{"formula": "PdIrCo4Pt2", "sg": "P2/m", "case": "1 + 1 superlattice", "xc": "DFT (PBEsol)", "mean distance from Ir to its 12 nearest neighbours [Å]": 2.621, "mean distance from Pd to its 12 nearest neighbours [Å]": 2.627}